Calculated properties

- skutterudite Sn$_{3}$Ir$_{2}$Te$_{3}$: r2SCAN+rVV10 electron effective mass 0.34 electron masses
- Y$_{2}$MgRhO$_{6}$ (R3): r2SCAN meta-GGA electron effective mass 5.80 electron masses
- Ba$_{2}$YInO$_{5}$ (Cmc2$_{1}$): r2SCAN meta-GGA electron effective mass 0.43 electron masses
- LiAg$_{2}$PO$_{4}$ (I$\bar{4}$): r2SCAN meta-GGA electron effective mass 0.49 electron masses
- BaLaAlO$_{4}$ (P2$_{1}$2$_{1}$2$_{1}$): r2SCAN meta-GGA electron effective mass 2.80 electron masses
- C5H5NCl2 (P21/m): r2SCAN+rVV10 electron effective mass 5.50 electron masses
- double perovskite lanthanum zinc titanate: r2SCAN meta-GGA electron effective mass 4.50 electron masses
- C$_{10}$H$_{10}$N$_{2}$ (Fdd2): r2SCAN+rVV10 electron effective mass 4.40 electron masses
- CH$_{2}$CoO$_{3}$ (R$\bar{3}$): r2SCAN+U+rVV10 electron effective mass 29.00 electron masses
- FeF4 (P21/c): r2SCAN+U+rVV10 electron effective mass 3.50 electron masses
- BaPu(BO3)2 (R-3): r2SCAN meta-GGA electron effective mass 3.80 electron masses
- GeVF5 (C2/c): r2SCAN+U electron effective mass 7.40 electron masses
- Gd2Ti4O11 (C2/c): r2SCAN meta-GGA electron effective mass 9.30 electron masses
- CdPu$_{2}$O$_{8}$ (C2/m): r2SCAN meta-GGA electron effective mass 4.00 electron masses
- SrGa$_{2}$As$_{2}$ (P2/m): r2SCAN meta-GGA electron effective mass 0.16 electron masses
- C$_{12}$H$_{8}$O$_{4}$ (P$\bar{1}$): r2SCAN+rVV10 electron effective mass 2.60 electron masses
- Tl$_{4}$AcNp$_{3}$O$_{12}$ (Im$\bar{3}$m): r2SCAN meta-GGA electron effective mass 4.20 electron masses
- CdC$_{2}$O$_{2}$N$_{2}$H$_{6}$I$_{2}$ (P$\bar{1}$): r2SCAN+rVV10 electron effective mass 1.30 electron masses
- K2CuMnS4 (Fddd): r2SCAN meta-GGA electron effective mass 1.00 electron masses
- RaTiTeO$_{6}$ (P$\bar{3}$1c): r2SCAN meta-GGA electron effective mass 1.10 electron masses
- Cs$_{2}$AgMnS$_{4}$ (Fddd): r2SCAN+rVV10 electron effective mass 2.10 electron masses
- Na$_{2}$MnZr$_{2}$Se$_{6}$ (C2/m): r2SCAN+rVV10 electron effective mass 0.86 electron masses
- MoOSeCl$_{7}$ (P$\bar{1}$): r2SCAN+U+rVV10 electron effective mass 13.00 electron masses
- Pr$_{2}$Te$_{4}$O$_{11}$ (C2/c): r2SCAN meta-GGA electron effective mass 2.00 electron masses
- CsMoO$_{2}$F$_{3}$ (Imma): r2SCAN meta-GGA electron effective mass 4.10 electron masses
- NdMnO$_{4}$ (I4$_{1}$/amd): r2SCAN+U electron effective mass 7.00 electron masses
- LiTl$_{2}$Cr$_{3}$F$_{12}$ (C2): r2SCAN+U electron effective mass 8.80 electron masses
- SnTeS4 (C2/m): r2SCAN+rVV10 electron effective mass 0.50 electron masses
- SrTaSbO$_{6}$ (P$\bar{3}$1c): r2SCAN meta-GGA electron effective mass 0.84 electron masses
- cuprous chromite (CuCrO$_{2}$) (C2/m): r2SCAN+U electron effective mass 0.98 electron masses
- K$_{6}$Br$_{5}$F (C2/m): r2SCAN+rVV10 electron effective mass 0.41 electron masses
- K$_{2}$ReBr$_{4}$F$_{2}$ (C2/m): r2SCAN+rVV10 electron effective mass 10.00 electron masses